With DFT-LDA, we obtain for Li<sub>Mg</sub> in BaMgAl<sub>3</sub> (I-4m2) (1 in 9) (remark: doubtful: it includes the strain energy of another functional's geometry) a substitution energy of 0.14 eV.

With OFR2, we obtain for Pb<sub>Ir</sub> in Cu3Au-type NbIr<sub>3</sub> (1 in 24) (remark: doubtful: it includes the strain energy of another functional's geometry) a substitution energy of 2.93 eV.

Calculations on Ge<sub>Se</sub> in cinnabar-type HgSe (P3<sub>2</sub>21) (1 in 12) with HSE06+D3(BJ) (remark: doubtful: it includes the strain energy of another functional's geometry) yield a substitution energy of 2.16 eV.

Calculations on Cd<sub>Al</sub> in MgCu2-type ScAl<sub>2</sub> (1 in 16) with r2SCAN meta-GGA yield a substitution energy of 0.76 eV.

With optB88-vdW, we obtain for Bi substituting for Hg in montroydite (HgO) (Pnma) (1 in 16) (remark: doubtful: it includes the strain energy of another functional's geometry) a substitution energy of -0.92 eV.

With DFT-LDA, we obtain for Br<sub>Se</sub> (next to 2 In, 1 Sb and 1 Se) in InSbSe<sub>4</sub> (P2/m) (1 in 16) a substitution energy of -1.12 eV.

Calculations on Ga<sub>Al</sub> (site 1 of 2) in Ti<sub>3</sub>TaAl<sub>4</sub> (C2/m) (1 in 16) with optB88-vdW (remark: doubtful: it includes the strain energy of another functional's geometry) yield a substitution energy of 0.03 eV.

Calculations on Sn substituting for Sb (site 1 of 3) in Al6P2AsSb3 (P3m1) (1 in 12) with DFT (PBEsol) yield a substitution energy of 0.86 eV.